Calculated properties

Crystal & Symmetry & System & experiment & Method & Remark & Result \\
\hline
ordered Sn$_{0.5}$Ge$_{0.25}$Si$_{0.25}$ & No. 186 & In substituting for Sn (next to 1 Ge and 3 Sn), 1 in 16 & - & DFT (PBEsol) & doubtful & density of states within about 0.4 eV of the Fermi energy 0.233 states/eV per atom \\
Sc$_{4}$Cu$_{5}$Ag & No. 38 & - & - & r2SCAN meta-GGA & - & E$_{form}$ -0.24 eV atom⁻¹ \\
InAl$_{2}$Sb$_{3}$ & No. 6 & neutral Sb-on-In antisite (site 2 of 2), 48-atom cell & - & evGW0@r2SCAN & doubtful & calculated widest DOS gap near the Fermi level E$_{F}$ 0.590 eV \\
Sc$_{2}$ZnVO$_{6}$ & No. 1 & - & - & r2SCAN+rVV10 & - & largest local magnetic moment (spin contribution) 0.790 μ_B \\
MnPtSe2S2 & P2/m & - & - & r2SCAN meta-GGA & not the ground state; doubtful: it includes the strain energy of another functional's geometry & MnPtSe$_{4}$–MnPtS$_{4}$ mixing energy (P2/m endmembers as reference) 4.979 meV atom⁻¹ \\
SrCaZr2N4 & Imma & - & - & HSE06 hybrid DFT & - & volume per atom 13.8 Å³/atom \\
RbCa$_{2}$Cl$_{5}$ & No. 71 & neutral O interstitial, 32-atom cell, from the pure elements & - & r2SCAN meta-GGA & - & E$_{form}$ 0.88 eV \\
(100) MgZn$_{5}$O$_{6}$ surface & No. 12 & 19.1 Å film & - & EV93 & - & ionization potential (IP) 4.33 eV \\
HfS3 & P21/m & Ni substituting for S (site 3 of 3), 8.33% Ni & undoped HfS3 (ZrSe3 type, P21/m): optical gap = 2.8 eV (optical absorption) & rVV10 & - & calculated widest DOS gap near the Fermi level E$_{F}$ 0.657 eV; calculated energy of the lowest unoccupied state relative to the highest occupied state 0.657 eV \\
ordered Sn$_{0.8}$Ge$_{0.2}$Se$_{2}$ & No. 12 & nanosheet, 2 layers & - & HSE06+D3 & - & cleavage energy E$_{cl}$ 0.23 J m⁻² \\
CdGa$_{2}$SiO$_{6}$ & No. 164 & neutral Cd-on-Ga antisite, 40-atom cell & - & r2SCAN+D3(BJ)-ATM & - & net μ$_{spin}$ per cell 1 μ_B; largest local magnetic moment (spin contribution) 0.227 μ_B \\
ordered ZnSe$_{0.5}$Te$_{0.5}$ & No. 156 & - & - & r2SCAN meta-GGA & - & volume per atom 25.6 Å³/atom \\
YZnPS & R-3m & sheet, 1 layer & - & rev-vdW-DF2 & - & cleavage energy E$_{cl}$ 0.33 J m⁻² \\
(10-10) AuNiBi$_{2}$ surface & No. 164 & 7.5 Å film & - & HSE06 hybrid DFT & - & work function φ 4.39 eV \\
Nb$_{2}$MoSi$_{2}$ & No. 127 & Ta substituting for Mo, 1 in 6 & - & AM05 & doubtful: it includes the strain energy of another functional's geometry & substitution energy E$_{sub}$ -0.43 eV \\
β-W & - & - & - & DFT-LDA & doubtful & density of states within about 0.2 eV of the Fermi energy 0.312 states/eV per atom \\
Y$_{6}$As$_{5}$Bi & No. 12 & neutral O interstitial, 36-atom cell & - & r2SCAN meta-GGA & - & largest displacement of a host atom 0.577 Å \\
In3Se4 & - & Pb substituting for In (6-fold site) in a sheet, 1 in 12 & - & r2SCAN meta-GGA & - & a 4.023 Å; thickness between the outermost atoms 9.851 Å; average of the 6 shortest interatomic distances from the doping site 2.968 Å; relative change in area per atom 0.718 % \\
ordered In$_{0.25}$Al$_{0.75}$P$_{0.5}$As$_{0.5}$ & No. 8 & O substituting for P (next to 3 Al and 1 In), 1 in 8 & - & HSE06 hybrid DFT & - & a 13.13 Å; length of lattice vector b 3.951 Å; lattice parameter c 7.001 Å; per-atom volume change ΔV/V$_{0}$ -2.643 % \\
ordered WSe$_{0.5}$Te$_{1.5}$ & No. 187 & Bi substituting for W (site 1 of 3), 1 in 12 & - & DFT-LDA & doubtful & net μ$_{spin}$ per cell 0.012 μ_B; largest local magnetic moment (spin contribution) 0.004 μ_B \\
ordered Sn$_{0.5}$Ge$_{0.5}$TeS & No. 5 & - & - & r2SCAN meta-GGA & - & reciprocal of the direction-averaged inverse hole effective mass 0.984 m_0; SnGeS$_{4}$–SnGeTe$_{4}$ mixing energy (I-4 endmembers as reference) 17.66 meV atom⁻¹ \\
(100) Ni$_{4}$ZnAl surface & No. 12 & 3.8 Å film & - & HISS & - & work function φ 4.10 eV \\
MgHfSn2 & R-3m & - & - & DFT (PBEsol) & - & E$_{form}$ -0.23 eV atom⁻¹ \\
TiSn$_{3}$S$_{7}$Se & No. 160 & neutral Sn-site vacancy, 24-atom cell, from the pure elements & - & DFT (PBEsol) & - & E$_{form}$ 1.84 eV \\